Simulation summary

TaSi2 (#180), randomly placed interstitial O atoms, 5.8 defects per 100 lattice sites, static lattice, directionally averaged / PBEsol + Kubo-Greenwood (remark: not checked against measurements; the interstitials may not be on their most stable site; another site could change it twofold or more) / residual resistivity ρ0 196 μΩ cm / ρ_res/c (c = defect concentration) 34 μΩ cm per % of sites
CNH2(a) → NH2(a) + C(a) on the rhodium (111) surface / RPBE//rev-vdW-DF2 / activation energy from the adsorbed reactant 1.88 eV